Q: What does Boltzmann equation in PET-OMat, on a structure that the potential relaxed and DFT didn't give for Gd3O6Y (space group R-3, No. 148) (temperature: 300) (remark: without scattering by spins)?
A: The b-axis lattice thermal conductivity at 300 K (machine-learned interatomic potential, phonon BTE) is 7.74 W/mK and the phonon thermal conductivity along the c axis at 300 K from the BTE with an ML potential is 7.20 W/mK.

Q: What does Boltzmann equation in PET-OMat, on a structure that the potential relaxed and DFT didn't give for LiNiVO4 (lithium nickel vanadate) (space group Imma, No. 74) (temperature: 300) (remark: without scattering by spins)?
A: The b-axis lattice thermal conductivity at 300 K (machine-learned interatomic potential, phonon BTE) is 4.69 W/mK and the phonon thermal conductivity along the c axis at 300 K from the BTE with an ML potential is 6.07 W/mK.